First-principles data

PBEsol predicts that Nb2MoAu2 (I4/mmm, No. 139) has a bulk modulus of 214 GPa.
SevenNet-l3i5 (machine-learned potential) gives LiScTi2O6 (R3, No. 146) a bulk modulus of 127 GPa.